Simulation summary

Crystal & Case & Method & Remark & Energy relative to the wurtzite phase [meV per formula unit] \\
\hline
Be/Ge co-doped zinc-blende GaN (8.33% Be and 8.33% Ge, as fractions of cation sites) & σ = 0, single SQS configuration, Ga40Be4Ge4N48 & r2SCAN+rVV10 & not checked against measurements & -6.2 \\
Ca/Sn co-doped zinc-blende AlN (8.33% Ca and 8.33% Sn, as fractions of cation sites) & σ = 0, single SQS configuration, Al40Ca4Sn4N48 & HSE06 on r2SCAN+rVV10 geometries & not checked against measurements & 40.2 \\
AlN:Mg,Ge (12.5 and 12.5 cat%, respectively), layered hexagonal structure with the layers fixed flat & σ = 0, single SQS configuration, Al36Mg6Ge6N48 & r2SCAN+rVV10 & not checked against measurements & 233.1 \\
GaN:Zn,W (37.5 and 12.5 cat%, respectively), layered hexagonal structure with the layers fixed flat & σ = 0, single SQS configuration, Ga24Zn18W6N48 & HSE06 on r2SCAN+rVV10 geometries & not checked against measurements; a structure has almost no gap, so the k-mesh may be too coarse; an electronic state is unsure & 215.5 \\
zinc blende Zn0.67Mg0.33O doped with Ce on 4.17% of cation sites, charge-compensated by cation vacancies on 4.17% of cation sites & σ = 0, single SQS configuration, Zn28Mg16Ce2O48 & r2SCAN meta-GGA & not checked against measurements & 26.9 \\
rs-Al0.67Sc0.33N with 2.08 cation% Zn and 2.08 cation% Si & σ = 0, single SQS configuration, Al30Sc16SiZnN48 & DFT (PBEsol) & the same calculation in r2SCAN+rVV10 missed its lab check & 48.5 \\
Al0.75Sc0.25N:Mg,Zr (2.08 and 2.08 cat%, respectively), layered hexagonal structure with the layers fixed flat & σ = 0, single SQS configuration, Al34Sc12ZrMgN48 & r2SCAN meta-GGA & not checked against measurements & 114.5 \\
layered hexagonal (held flat) AlN with Zn on 4.17% of the cation sites and O on 4.17% of the anion sites & stress-free, one quasi-random Al46Zn2N46O2 cell & DFT-LDA & not checked against measurements & 186.5 \\
rock salt GaN with Dy on 4.17% of the cation sites & stress-free, one quasi-random Ga46Dy2N48 cell & DFT (PBEsol) & the same calculation in r2SCAN+rVV10 missed its lab check & 788.6 \\
Mg/V co-doped zinc-blende AlN (8.33% Mg and 4.17% V, as fractions of cation sites) & σ = 0, single SQS configuration, Al42Mg4V2N48 & DFT (PBEsol) & not checked against measurements & 84.6 \\
GaN:Sr,Si (8.33 and 8.33 cat%, respectively), layered hexagonal structure with the layers fixed flat & σ = 0, single SQS configuration, Ga40Sr4Si4N48 & DFT (PBEsol) & not checked against measurements & 422.4 \\